crystal & system & method & remark & log10 of the equilibrium fractional coverage by the intact molecule, ignoring reactions (250 °C) \\
\hline
amorphous Si3N4 bearing 4.3 fluorine atoms and 4.3 NH groups per square nanometer & MoF6 adsorbed, 1.16 nm² surface unit cell, gas-phase pressure of 10 Pa & transition-state theory on optB88-vdW//r²SCAN+rVV10 & not checked against measurements; one patch of a glass that a learned potential made; the slab has a lower form & -10.0 \\